Simulation summary

monoclinic Sb2As5P5 (No. 6), 1 + 1 superlattice by DFT (PBEsol) -> mean bond length at the P site for 2-fold coordination 2.372 Å, mean bond length at the As site for 2-fold coordination 2.480 Å